Computed values

HSE run on tetragonal VBa2O4 (001) surface (I4/mmm), thickness t = 13.3 Å finished: magnetic moment = 0.14 μB/atom
MS0 run on orthorhombic Mo3TaSe7Cl (Amm2), two dopants in close proximity (remark: doubtful: it includes the strain energy of another functional's geometry) finished: interaction energy of the pair (negative for attraction) = 0.209 eV